DFT results

DFT (r2SCAN) predicts that B2 Ti1 W1 (Amm2, no. 38) has a cell volume per atom of 10 Å³/atom.
DFT (r2SCAN) gives Ca7 F48 In1 Nb8 (P-1, no. 2) a shear modulus of 9 GPa and a Young's modulus of elasticity of 19 GPa.
DFT (r2SCAN) predicts that Ag7InAl8S16 (I-4) has a ΔHf of -0.9 eV atom⁻¹.
HSEsol gives ordered Cs5AsS4I0.5Cl1.5 (Cm, no. 8) a ΔHf of -1.3 eV atom⁻¹.
DFT (r2SCAN) gives As1 S1 Y2 (R-3m, no. 166) a ΔHf of -2.1 eV atom⁻¹.
r²SCAN+rVV10 gives interstitial zinc in Be1 Hg3 Se4 (I-42m, no. 121) (remark: with one Hg atom pushed out of its site, may include the filling of a band) a voltage for inserting one zinc atom of -0.41 V.
r²SCAN+rVV10 predicts that Au1 Rh1 Te4 (C2/m, no. 12) has a crystallographic density Dx of 8.84 g/cm3, an energy above the convex hull of competing phases of 24 meV/atom, an atomization energy per atom of 3.55 eV atom⁻¹ and a D(EF) of 0.33 per eV per atom.
r²SCAN+U predicts that the (110) surface of beta-bismuth ferrite has a surface formation energy of 0.9 J/m^2.
the study of adsorption in the RPA (on RPBE's orbitals and r²SCAN+rVV10's structures) gives the (110) surface of Al2 Se1 Te2 (Imm2, no. 44) (sites: 1) a CO adsorption energy E_ads calculated within the random-phase approximation (RPA) of -0.41 eV.
DFT (r2SCAN) gives Bi3 Ni2 (R-3c, no. 167) a bulk modulus of 83 GPa.
DFT (r2SCAN) predicts that Ce1 O1 Si1 (R-3m, no. 166) has a shear modulus of 51 GPa and a Young's modulus of elasticity of 126 GPa.
DFT (PBEsol) predicts that ThOs2Ge2 (I4/mmm) has a shear modulus of 79 GPa and a Young's modulus of elasticity of 207 GPa.